Computed values

| Compound | Symmetry | Case | Method | Remark | Result | experimental value |
|---|---|---|---|---|---|---|
| HfZrBiSb | - | (11-20) film, about 10 Å thick | HSE | - | density of electronic states g(E) within roughly 0.2 eV on either side of the Fermi level 0.484 states/eV per atom | - |
| MgHgPbGeAs4 | C2 | - | GAM | - | calculated energy band gap 0.00 eV | - |
| Sc2O | I41/amd | - | HSE12s | - | density of electronic states g(E) within roughly 0.2 eV on either side of the Fermi level 0.351 states/eV per atom | - |
| monoclinic lanthanum silicide LaSi | P2$_{1}$/m, monoclinic | - | r²SCAN | - | lattice constant a 4.595 Å; b-axis length 3.988 Å; length of lattice vector c 6.097 Å; theoretical density 5.357 g cm⁻³; mean nearest-neighbor separation 2.831 Å; mean bond length at the Si site for 2-fold coordination 2.512 Å | LaSi (Pnma): density = 5.43 g/cm³ (X-ray) |
| BaCuCrTe3 | P21/m | (010) surface, 4.2 Å film | r²SCAN | - | mean nearest-neighbor separation 2.714 Å; slab thickness between the outermost nuclei 3.447 Å; min. internuclear distance 2.428 Å | - |
| cubic platinum sulfide PtS$_{2}$(001) surface | Fd-3m, cubic | 10.0 Å film | HSE | - | ionization potential 6.21 eV | - |
| orthorhombic rubidium cobalt oxide Rb$_{2}$CoO$_{3}$(001) surface | Cmce, orthorhombic | 13.0 Å film | GGA-PBEsol | not the ground state | highest spin moment of any atom 1.954 μ_B | - |
| tetragonal Pd-Au-Cu compound Pd$_{2}$AuCu$_{3}$(110) surface | P4/mmm, tetragonal | 8.6 Å film | GGA-PBEsol | - | work function Φ 5.12 eV | - |